compound  space group  case  functional  volume [Å³/atom]
cubic AcH2  Fm-3m, No. 225  -2.25% uniaxial strain along [111]  SevenNet-l3i5 (machine-learned potential)  17
trigonal SnGe6Pb  P3m1, No. 156  +1.5% biaxial strain in the (0001) plane  LDA  26
trigonal PbTiCSn  P3m1, No. 156  -  GGA-PBE  21
cubic perovskite BaGeO3  Pm-3m  started as Pm-3m  GGA-PBEsol  12